First-principles data

## hydrogen-decorated oxygen vacancy close to the a-Al2O3/bixbyite-In2O3(001) interface, 2.4 Å from interface 1, on the bixbyite In2O3 side
TASK results
remark: one site in one model; shallow levels aren't counted; the passivant doesn't stay bonded at the defect; its depth differs with its charge
charge state of lowest formation energy with E_F at the VBM of In2O3 in the bixbyite structure: 3 e
stable defect charge at E_F − E_VBM = E_g in bixbyite In2O3: 1 e